tetragonal Ta$_{2}$SiC (P4/mmm, no. 123)
functional: PBEsol
remark: doubtful: it includes the strain energy of another functional's geometry
mixing energy relative to TaC and TaSi in the Fm$\bar{3}$m structure: 454.4 meV/atom

cubic Ta$_{4}$Si$_{3}$C (Pm$\bar{3}$m, no. 221)
functional: MACE-MPA-0 (machine-learned potential)
remark: doubtful: the cell and its end members may not have kept one structure
mixing energy relative to TaC and TaSi in the Fm$\bar{3}$m structure: 229.0 meV/atom

cubic Ta$_{8}$Si$_{7}$C (Fm$\bar{3}$m, no. 225)
functional: PET-OMat-S (machine-learned potential)
mixing energy relative to TaC and TaSi in the Fm$\bar{3}$m structure: 28.15 meV/atom
isotropic Poisson ratio (VRH): 0.366
v$_{L}$ (polycrystal): 4.723 km s⁻¹
isotropic aggregate V$_{S}$: 2.171 km s⁻¹
Debye temperature from elastic constants: 286.1 K